Computed values

When tetragonal As4BeCdGe2 [I-4] (-2% uniaxial strain along [001]) is calculated with rMGGAC, the calculated smallest direct gap is 1.509 eV.